First-principles data

According to PBEsol, N diffusion along the coincidence interface of Mo(110) with N-terminated WC-type TaN(0001) (matched at 15:14 surface cells, rotated by 0.4°, TaN strained by 1.4% and -0.7%) (remark: the same calculation in r2SCAN missed its lab check; an idealized interface) has a relative energy of substitutional N, referenced to the most stable N state there of 1.57 eV and an interstitial N energy relative to the most stable N site there of 0.00 eV.

According to DD-PBE0, the (110) twin boundary in monoclinic HfO2 with Ti substituted on a Hf site (charge 0, one solute atom per 1.15 nm²) (remark: not checked against measurements; the cut leaves faces that lie above the crystal's plain ones) has a Rice-Wang change in work of separation per solute atom, solute at its most stable site on either fracture surface (negative if embrittling) of -0.48 eV.